Computed values

rMS-RPBEl run on AgPd4Sn (F-43m) finished: mean density of states in a window of roughly ±0.2 eV centred on EF = 0.573 states/eV per atom
mBEEF run on YB₂C (Pmma) finished: mean density of states in a window of roughly ±0.2 eV centred on EF = 0.237 states/eV per atom
r²SCAN run on BaNiPb₃ (I4mm), constrained to the BaPdPb₃ lattice finished: mean density of states in a window of roughly ±0.2 eV centred on EF = 0.394 states/eV per atom, isotropic shear modulus μ (Hill approximation) = 19.12 GPa, Young's modulus E in the Hill approximation = 48.99 GPa, elastic modulus C11 = 62.23 GPa, elastic modulus C12 = 29.93 GPa, elastic modulus C13 = 22.28 GPa
WC run on Ta₄Ti₅ (I4/mmm) finished: mean density of states in a window of roughly ±0.2 eV centred on EF = 1.907 states/eV per atom
rVV10 run on W₂TaSe₄Te₂ (P3m1) finished: mean density of states in a window of roughly ±0.2 eV centred on EF = 0.555 states/eV per atom
BLYP run on Cu₇PtIn (Imm2) finished: mean density of states in a window of roughly ±0.2 eV centred on EF = 0.320 states/eV per atom
WC run on MnRh (Pm-3m) finished: mean density of states in a window of roughly ±0.2 eV centred on EF = 0.748 states/eV per atom, mean Fermi velocity ⟨vF⟩ = 4.072 10⁵ m/s, spin polarization near the Fermi level = 75.63 %, maximum spin magnetic moment on a single atom = 3.301 Bohr magnetons [measured: MnRh (tetragonal CuAu (L1_0) type, P4/mmm): ordered moment = 2.3 μB (for Mn, 77 K, neutron diffraction)]
MS-PBEl run on TaCo3Si5 (Imm2) finished: mean density of states in a window of roughly ±0.2 eV centred on EF = 0.386 states/eV per atom
GGA-PBEsol run on Ni₂CuIn₄ (R3̄m), constrained to the Ni₂CuSn₄ lattice finished: mean density of states in a window of roughly ±0.2 eV centred on EF = 0.519 states/eV per atom, isotropic shear modulus μ (Hill approximation) = 25.24 GPa, Young's modulus E in the Hill approximation = 69.37 GPa, elastic modulus C11 = 117.9 GPa, elastic modulus C12 = 80.24 GPa, elastic modulus C13 = 79.51 GPa
HSE12s run on CaVCrB₆ (Imm2), +0.8% (001) biaxial strain finished: mean density of states in a window of roughly ±0.2 eV centred on EF = 0.305 states/eV per atom, strain energy = 1.740 meV per atom, mean in-plane stress (negative in compression) = 3.694 GPa
GGA-PBEsol run on VCo3 (Pm-3m), +1% biaxial strain in the (111) plane finished: mean density of states in a window of roughly ±0.2 eV centred on EF = 0.889 states/eV per atom, mean Fermi velocity ⟨vF⟩ = 2.690 10⁵ m/s, strain energy = 3.874 meV per atom, mean in-plane stress (negative in compression) = 6.103 GPa
HSE run on Ni3AgCuGa3 (Pmm2), at 12 GPa finished: mean density of states in a window of roughly ±0.2 eV centred on EF = 0.250 states/eV per atom